Calculated properties

DFT-LDA gives P21/c Hf₀.₅Zr₀.₅O₂ with 6.25% of the cations replaced by Sn (in-plane lattice fixed to the polar phase's (111) plane at -2% biaxial strain, most stable orientation of this phase, one Hf₁₅Zr₁₅Sn₂O₆₄ special quasirandom structure) (remark: not checked against measurements; the monoclinic phase is strongly distorted) a short lattice constant of the pseudocubic cell of 4.994 Å, an intermediate-length cell edge in the pseudocubic setting of 5.113 Å and a longest edge of the pseudocubic cell of 5.297 Å.
HSE06 hybrid DFT predicts that m-Hf₀.₅Zr₀.₅O₂ (space group P21/c) with substitutional Y at 12.5% of cation sites and F at 6.25% of anion sites (fully relaxed Hf₁₄Zr₁₄Y₄O₆₀F₄ supercell, one special quasi-random structure) (remark: not checked against measurements) has a short lattice constant of the pseudocubic cell of 5.196 Å, an intermediate-length cell edge in the pseudocubic setting of 5.209 Å and a longest edge of the pseudocubic cell of 5.353 Å.
DFT-LDA gives Sr-doped polar orthorhombic HfO₂ (Pca2₁) with Sr on 6.25% of cation sites and charge-compensating vacancies on 3.12% of O sites (in-plane lattice fixed to the polar phase's (111) plane at -2% biaxial strain, most stable orientation of this phase, one Hf₃₀Sr₂O₆₂ special quasirandom structure) (remark: not checked against measurements) a short lattice constant of the pseudocubic cell of 4.955 Å, an intermediate-length cell edge in the pseudocubic setting of 5.027 Å and a longest edge of the pseudocubic cell of 5.169 Å.
r2SCAN meta-GGA predicts that polar orthorhombic HfO₂ (Pca2₁) with N on 3.12% of anion sites, charge-compensated by vacancies on 1.56% of O sites (in-plane lattice fixed to that of the (111)-oriented polar phase under +2% biaxial strain, own lowest-energy orientation, Hf₃₂O₆₁N₂ supercell) (remark: not checked against measurements) has a short lattice constant of the pseudocubic cell of 5.075 Å, an intermediate-length cell edge in the pseudocubic setting of 5.104 Å and a longest edge of the pseudocubic cell of 5.302 Å.
DFT (PBEsol) predicts that antipolar Pbca-ZrO₂ with 12.5% of the host cations replaced by lanthanum and 3.12% of the oxygen sites left vacant to compensate (in-plane lattice fixed to the polar phase's (001) plane at +2% biaxial strain, most stable orientation of this phase, one Zr₂₈La₄O₆₂ special quasirandom structure) (remark: not checked against measurements) has a short lattice constant of the pseudocubic cell of 5.057 Å, an intermediate-length cell edge in the pseudocubic setting of 5.230 Å and a longest edge of the pseudocubic cell of 5.362 Å.
DFT-LDA predicts that Gd-doped polar orthorhombic ZrO₂ (Pca2₁) with Gd on 12.5% of cation sites and charge-compensating vacancies on 3.12% of O sites (in-plane lattice fixed to the polar phase's (111) plane at 0% biaxial strain, most stable orientation of this phase, one Zr₂₈Gd₄O₆₂ special quasirandom structure) (remark: not checked against measurements) has a short lattice constant of the pseudocubic cell of 5.070 Å, an intermediate-length cell edge in the pseudocubic setting of 5.123 Å and a longest edge of the pseudocubic cell of 5.224 Å.
DFT (PBEsol) gives tetragonal (P42/nmc) HfO2 with Y on 6.25% of the cation sites and W on 3.12% of the cation sites (stress-free, one quasi-random Hf29Y2WO64 cell) (remark: not checked against measurements; the tetragonal cell is distorted, and is tetragonal only on average; the atoms moved further after the cell was relaxed, which leaves some stress) a short lattice constant of the pseudocubic cell of 5.066 Å, an intermediate-length cell edge in the pseudocubic setting of 5.075 Å and a longest edge of the pseudocubic cell of 5.182 Å.
HSE06 hybrid DFT predicts that scandium and molybdenum co-doped tetragonal-phase Hf₀.₅Zr₀.₅O₂ (P42/nmc), at 12.5% and 6.25% of cation sites, respectively (fully relaxed Hf₁₃Zr₁₃Sc₄Mo₂O₆₄ supercell, one special quasi-random structure) (remark: not checked against measurements; the tetragonal cell is distorted, and is tetragonal only on average) has a short lattice constant of the pseudocubic cell of 5.062 Å, an intermediate-length cell edge in the pseudocubic setting of 5.079 Å and a longest edge of the pseudocubic cell of 5.186 Å.